{"formula": "HgC4N2H4Br2", "sg": "C2/m", "case": "neutral C vacancy (V_C), 26-site supercell, all Δμ = 0 relative to the elemental phases", "xc": "DFT (LDA)", "remark": "doubtful: it includes the strain energy of another functional's geometry", "E_form [eV]": 3.3}
{"formula": "K4Cu2SbBi", "sg": "Amm2", "case": "Hg incorporated on the Cu sublattice (Hg_Cu), 1 of 8 replaced", "xc": "DFT-HSE06", "remark": "doubtful: it includes the strain energy of another functional's geometry", "energy of substitution [eV]": 0.4}